DFT results

Formula	Symmetry	Case	Functional	Remark	Result
gas-phase reaction Si(CH3)3(OCH3) + Si(OCH3)(OSiH3)3 → Si(CH3)3(OSi(OSiH3)3) + CH3OCH3	-	second reactant: a molecular model of a methoxy group; surface modeled: silica	transition-state theory with Eckart tunneling on ωB97M-V//ωB97X-D3(BJ)	not checked against measurements	log₁₀ of the rate coefficient in cm³ molecule⁻¹ s⁻¹ at 100 °C in the high-pressure limit -59.6; log₁₀ of the rate coefficient in cm³ molecule⁻¹ s⁻¹ at 200 °C in the high-pressure limit -50.7; log₁₀ of the rate coefficient in cm³ molecule⁻¹ s⁻¹ at 300 °C in the high-pressure limit -44.9; log₁₀ of the rate coefficient in cm³ molecule⁻¹ s⁻¹ at 400 °C in the high-pressure limit -40.7
amorphous Al2O3 with 7.2 OH per nm²	-	reaction Ru(tmm)(CO)3 → Ru(tmm)(CO)2* + CO (Ru(tmm)(CO)3 = tricarbonyl(trimethylenemethane)ruthenium) at a full inhibitor layer of ethanol (bound by EtOH + OH* → C2H5O* + H2O; 5.4 per nm²), 1.11 nm² cell	r2SCAN+rVV10	not checked against measurements; from a constrained structure, not a true saddle; one patch of a glass that a learned potential made; the slab has a lower form	E_TS relative to the separated reactants 4.25 eV; activation energy from the adsorbed state 4.82 eV; E_TS(inhibited) − E_TS(uninhibited), each at its best site 3.46 eV
clean TiO2 anatase (101)	-	ordered monolayer of the carboxylic acid C19H38O2 (R-COOH → RCOO* + H*, R = octadecyl, H* on a surface anion), 3.45 molecules/nm², 2 per cell	rev-vdW-DF2	-	tail gauche bond count 0 per cell; mean count of surface attachment bonds 1.5 per molecule; avg. bond length, adsorbate O to substrate Ti 2.03 Å
gaseous In(NH2)2	-	name: diamidoindium	ωB97M-V//ωB97X-D3(BJ)	-	E(cation, optimized) − E(cation, neutral geometry) -1.11 eV; ΔE for anion relaxation from the neutral equilibrium structure -0.39 eV
LuRh3B2	P6/mmm	averaged over orientations, single crystal with fully diffuse surfaces	r2SCAN + a Boltzmann size-effect model	not checked against measurements; its bulk resistivity comes from a calculation that missed its lab check	electrical resistivity at T = 295 K for a square cross-section interconnect line with 5 nm width 123 uOhm cm; electrical resistivity at T = 295 K for a square cross-section interconnect line with 10 nm width 93.4 uOhm cm; electrical resistivity at T = 295 K for a square cross-section interconnect line with 20 nm width 78.4 uOhm cm; electrical resistivity at T = 295 K for a square cross-section interconnect line with 50 nm width 69.7 uOhm cm
Y3AlC3	Pmma	r2SCAN structure, axes b < a < c	LAK	without dispersion, so weakly bound layers or chains may lie too far apart	ballistic-limit conductance per cross-sectional area, current crossing the (001) plane 0.197 ×10¹⁵ S/m²; ballistic-limit conductance per cross-sectional area, current crossing the (100) plane 0.310 ×10¹⁵ S/m²; ballistic-limit conductance per cross-sectional area, current crossing the (010) plane 0.314 ×10¹⁵ S/m²; ballistic-limit conductance per cross-sectional area, current crossing the (110) plane 0.352 ×10¹⁵ S/m²; ballistic-limit conductance per cross-sectional area, current crossing the (101) plane 0.294 ×10¹⁵ S/m²; ballistic-limit conductance per cross-sectional area, current crossing the (011) plane 0.306 ×10¹⁵ S/m²
dissociation of adsorbed CH3C(CH3)NCHC into CH3C(CH2)NCHC* and H* on Si-terminated CoSi2(111)	-	-	r2SCAN+rVV10//rev-vdW-DF2	not checked against measurements	reaction energy with each species adsorbed separately 0.01 eV
ZB Al0.75Sc0.25N containing hafnium dopants on 12.5% of cation sites and compensating cation vacancies at a site fraction of 4.17%	-	0 GPa, Al28Sc12Hf6N48 quasirandom supercell, single configuration	r2SCAN+rVV10	the same calculation in HSE06 missed its lab check	computed E_gap (counting any defect levels) 1.96 eV